Simulation summary

[DFT-r2SCAN] tetragonal AgGaS2: vertical energy gap from the conduction band edge to the next band up = 1.56 eV, minimum splitting between the top two valence bands near the VBM = 0.22 eV, effective hole mass m_h* along the direction of smallest mass = 0.71 m_0, largest principal effective mass of holes = 1.30 m_0, energy separation between the VBM and the opposite-spin valence band edge = 0.00 eV, energy separation between the highest and second-highest valence bands at the VBM k-point = 0.28 eV
[r2SCAN+rVV10] tetragonal Be2GeSiN4 [I-4]: vertical energy gap from the conduction band edge to the next band up = 0.00 eV, minimum splitting between the top two valence bands near the VBM = 0.00 eV, effective hole mass m_h* along the direction of smallest mass = 0.86 m_0, largest principal effective mass of holes = 1.08 m_0, energy separation between the VBM and the opposite-spin valence band edge = 0.00 eV, energy separation between the highest and second-highest valence bands at the VBM k-point = 0.00 eV
[DFT-r2SCAN] tetragonal ThGeO4 [I41/a]: vertical energy gap from the conduction band edge to the next band up = 0.90 eV, minimum splitting between the top two valence bands near the VBM = 0.00 eV, effective hole mass m_h* along the direction of smallest mass = 2.76 m_0, largest principal effective mass of holes = 4.69 m_0, energy separation between the VBM and the opposite-spin valence band edge = 0.00 eV, energy separation between the highest and second-highest valence bands at the VBM k-point = 0.00 eV
[DFT-r2SCAN] tetragonal Ra3GeO5 [I4/mcm]: vertical energy gap from the conduction band edge to the next band up = 1.46 eV, minimum splitting between the top two valence bands near the VBM = 0.00 eV, effective hole mass m_h* along the direction of smallest mass = 0.83 m_0, energy separation between the VBM and the opposite-spin valence band edge = 0.00 eV, energy separation between the highest and second-highest valence bands at the VBM k-point = 0.00 eV
[r2SCAN+rVV10] monoclinic KLaW2O8 [C2/m]: vertical energy gap from the conduction band edge to the next band up = 0.18 eV, minimum splitting between the top two valence bands near the VBM = 0.05 eV, effective hole mass m_h* along the direction of smallest mass = 2.73 m_0, largest principal effective mass of holes = 31.81 m_0, energy separation between the VBM and the opposite-spin valence band edge = 0.00 eV, energy separation between the highest and second-highest valence bands at the VBM k-point = 0.21 eV
[r2SCAN+rVV10] tetragonal MgZnSi2P4 [I-4]: vertical energy gap from the conduction band edge to the next band up = 0.75 eV, minimum splitting between the top two valence bands near the VBM = 0.10 eV, effective hole mass m_h* along the direction of smallest mass = 0.45 m_0, largest principal effective mass of holes = 0.59 m_0, energy separation between the VBM and the opposite-spin valence band edge = 0.00 eV, energy separation between the highest and second-highest valence bands at the VBM k-point = 0.17 eV
[r2SCAN+rVV10] MgZrO3 [R-3]: vertical energy gap from the conduction band edge to the next band up = 0.50 eV, minimum splitting between the top two valence bands near the VBM = 0.01 eV, effective hole mass m_h* along the direction of smallest mass = 3.29 m_0, largest principal effective mass of holes = 3.92 m_0, energy separation between the VBM and the opposite-spin valence band edge = 0.00 eV, energy separation between the highest and second-highest valence bands at the VBM k-point = 0.28 eV
[DFT-r2SCAN] monoclinic KSbS2 [C2/c]: vertical energy gap from the conduction band edge to the next band up = 0.11 eV, minimum splitting between the top two valence bands near the VBM = 0.55 eV, effective hole mass m_h* along the direction of smallest mass = 0.71 m_0, largest principal effective mass of holes = 2.03 m_0, energy separation between the VBM and the opposite-spin valence band edge = 0.00 eV, energy separation between the highest and second-highest valence bands at the VBM k-point = 0.62 eV
[DFT-r2SCAN] beta-SrHfS3: vertical energy gap from the conduction band edge to the next band up = 0.01 eV, minimum splitting between the top two valence bands near the VBM = 0.00 eV, effective hole mass m_h* along the direction of smallest mass = 0.50 m_0, largest principal effective mass of holes = 0.88 m_0, energy separation between the VBM and the opposite-spin valence band edge = 0.00 eV, energy separation between the highest and second-highest valence bands at the VBM k-point = 0.04 eV
[r2SCAN+rVV10] K3ScV2O8 [P-3m1]: vertical energy gap from the conduction band edge to the next band up = 0.00 eV, minimum splitting between the top two valence bands near the VBM = 0.00 eV, effective hole mass m_h* along the direction of smallest mass = 2.69 m_0, largest principal effective mass of holes = 3.01 m_0, energy separation between the VBM and the opposite-spin valence band edge = 0.00 eV, energy separation between the highest and second-highest valence bands at the VBM k-point = 0.38 eV
[r2SCAN+rVV10] Na2WO4 [Fd-3m]: vertical energy gap from the conduction band edge to the next band up = 0.13 eV, minimum splitting between the top two valence bands near the VBM = 0.00 eV, effective hole mass m_h* along the direction of smallest mass = 6.86 m_0, largest principal effective mass of holes = 6.86 m_0, energy separation between the VBM and the opposite-spin valence band edge = 0.00 eV, energy separation between the highest and second-highest valence bands at the VBM k-point = 0.00 eV
[DFT-r2SCAN] trigonal Mg2ZnO3 [P-3m1]: vertical energy gap from the conduction band edge to the next band up = 3.48 eV, minimum splitting between the top two valence bands near the VBM = 0.00 eV, effective hole mass m_h* along the direction of smallest mass = 2.14 m_0, largest principal effective mass of holes = 5.63 m_0, energy separation between the VBM and the opposite-spin valence band edge = 0.00 eV, energy separation between the highest and second-highest valence bands at the VBM k-point = 0.00 eV
[r2SCAN+rVV10] zircon-type ScVO4 [I41/amd]: vertical energy gap from the conduction band edge to the next band up = 0.87 eV, minimum splitting between the top two valence bands near the VBM = 0.16 eV, effective hole mass m_h* along the direction of smallest mass = 2.97 m_0, largest principal effective mass of holes = 5.78 m_0, energy separation between the VBM and the opposite-spin valence band edge = 0.00 eV, energy separation between the highest and second-highest valence bands at the VBM k-point = 0.26 eV
[a calculation of effective masses (r2SCAN on HSE06's structure, without spin-orbit coupling)] trigonal MgZnO2 [P3m1] (remark: or more): vertical energy gap from the conduction band edge to the next band up = 5.00 eV, minimum energy separation to the next conduction band for states near the CBM = 5.00 eV
[r2SCAN+rVV10] tetragonal Nb2MoO6 [P42/mnm]: vertical energy gap from the conduction band edge to the next band up = 0.97 eV, minimum splitting between the top two valence bands near the VBM = 0.53 eV, effective hole mass m_h* along the direction of smallest mass = 0.93 m_0, largest principal effective mass of holes = 4.13 m_0, energy separation between the VBM and the opposite-spin valence band edge = 0.00 eV, energy separation between the highest and second-highest valence bands at the VBM k-point = 0.64 eV
[r2SCAN+rVV10] Ga2Si2O7 [P21/c]: vertical energy gap from the conduction band edge to the next band up = 2.12 eV, minimum splitting between the top two valence bands near the VBM = 0.00 eV, effective hole mass m_h* along the direction of smallest mass = 4.49 m_0, largest principal effective mass of holes = 11.11 m_0, energy separation between the VBM and the opposite-spin valence band edge = 0.00 eV, energy separation between the highest and second-highest valence bands at the VBM k-point = 0.02 eV
[DFT-r2SCAN] monoclinic Cu2Al2SeS3 [C2]: vertical energy gap from the conduction band edge to the next band up = 0.26 eV, minimum splitting between the top two valence bands near the VBM = 0.11 eV, effective hole mass m_h* along the direction of smallest mass = 0.64 m_0, largest principal effective mass of holes = 2.78 m_0, energy separation between the VBM and the opposite-spin valence band edge = 0.00 eV, energy separation between the highest and second-highest valence bands at the VBM k-point = 0.16 eV
[r2SCAN+rVV10] orthorhombic Ca2GeO4 [Pbam]: vertical energy gap from the conduction band edge to the next band up = 1.52 eV, minimum splitting between the top two valence bands near the VBM = 0.27 eV, effective hole mass m_h* along the direction of smallest mass = 1.68 m_0, largest principal effective mass of holes = 6.33 m_0, energy separation between the VBM and the opposite-spin valence band edge = 0.00 eV, energy separation between the highest and second-highest valence bands at the VBM k-point = 0.39 eV
[DFT-r2SCAN] cubic Ga4SnS4 [Pa-3]: vertical energy gap from the conduction band edge to the next band up = 0.41 eV, minimum splitting between the top two valence bands near the VBM = 0.00 eV, effective hole mass m_h* along the direction of smallest mass = 1.16 m_0, largest principal effective mass of holes = 1.16 m_0, energy separation between the VBM and the opposite-spin valence band edge = 0.00 eV, energy separation between the highest and second-highest valence bands at the VBM k-point = 0.00 eV
[DFT-r2SCAN] trigonal AgAlS2 [P3m1]: vertical energy gap from the conduction band edge to the next band up = 3.04 eV, minimum splitting between the top two valence bands near the VBM = 0.00 eV, effective hole mass m_h* along the direction of smallest mass = 0.82 m_0, largest principal effective mass of holes = 1.25 m_0, energy separation between the VBM and the opposite-spin valence band edge = 0.00 eV, energy separation between the highest and second-highest valence bands at the VBM k-point = 0.44 eV
[r2SCAN+rVV10] alpha-AgSbS2 [C2/c]: vertical energy gap from the conduction band edge to the next band up = 0.22 eV, minimum splitting between the top two valence bands near the VBM = 0.10 eV, effective hole mass m_h* along the direction of smallest mass = 0.92 m_0, largest principal effective mass of holes = 1.72 m_0, energy separation between the VBM and the opposite-spin valence band edge = 0.00 eV, energy separation between the highest and second-highest valence bands at the VBM k-point = 0.30 eV
[DFT-r2SCAN] trigonal Mg5CdS6 [P31m]: vertical energy gap from the conduction band edge to the next band up = 1.40 eV, minimum splitting between the top two valence bands near the VBM = 0.00 eV, effective hole mass m_h* along the direction of smallest mass = 1.61 m_0, largest principal effective mass of holes = 2.35 m_0, energy separation between the VBM and the opposite-spin valence band edge = 0.00 eV, energy separation between the highest and second-highest valence bands at the VBM k-point = 0.02 eV
[DFT-r2SCAN] Mg4HgS5 [R3m]: vertical energy gap from the conduction band edge to the next band up = 1.73 eV, minimum splitting between the top two valence bands near the VBM = 0.00 eV, effective hole mass m_h* along the direction of smallest mass = 0.72 m_0, energy separation between the VBM and the opposite-spin valence band edge = 0.00 eV, energy separation between the highest and second-highest valence bands at the VBM k-point = 0.00 eV
[DFT-r2SCAN] monoclinic InGa3O6 [Cm]: vertical energy gap from the conduction band edge to the next band up = 3.78 eV, minimum splitting between the top two valence bands near the VBM = 0.12 eV, effective hole mass m_h* along the direction of smallest mass = 3.69 m_0, largest principal effective mass of holes = 4.33 m_0, energy separation between the VBM and the opposite-spin valence band edge = 0.00 eV, energy separation between the highest and second-highest valence bands at the VBM k-point = 0.29 eV